Computed values

When CH₃NCH₂CH adsorbed on the Ni/Si-terminated NiSi(111) surface is calculated with rev-vdW-DF2 (remark: this method missed its lab check), the formation energy taking CH₄(g), NH₃(g) and H₂(g) as reference states is 1.55 eV. We ran B2GP-PLYP-D3(BJ)//ωB97X-D3(BJ) on the gas-phase dissociative ionization e⁻ + SnMeI3 → SnI3 + CH3⁺ + 2 e⁻ (remark: not checked against measurements) and found that its thermodynamic energy threshold E_thr at 0 K is 12.32 eV.